Simulation summary

r²SCAN gives tetragonal MoCo4Al5 (No. 123) a mean atomic volume of 12 Å^3/atom. PET-MAD-S 1.6 (machine-learned potential) predicts that BaPd2Sb2 (I4/mmm) (+3.6% uniaxial strain along [100]) has a mean atomic volume of 25 Å^3/atom. EAM (force field) predicts that orthorhombic CoNi4Ag3 (No. 65) has a mean atomic volume of 14 Å^3/atom. r²SCAN gives tetragonal Cs2LiLuI6 (No. 123) (P4/mmm order with 67% unlike pairs) a mean atomic volume of 43 Å^3/atom. GGA-PBEsol gives hexagonal Nb2CrFe3 (No. 194) (+2.4% uniaxial strain along [0001]) a mean atomic volume of 13 Å^3/atom. MACE-MPA-0 (machine-learned potential) predicts that tetragonal HfPd2Co (No. 123) has a mean atomic volume of 15 Å^3/atom. PET-MAD-S 1.6+D3(BJ) (machine-learned potential) predicts that trigonal Ca2Al2Te5 (No. 164) has a mean atomic volume of 32 Å^3/atom. r²SCAN+D3(BJ) gives GePBr (P63mc) (at 3 GPa) a mean atomic volume of 21 Å^3/atom.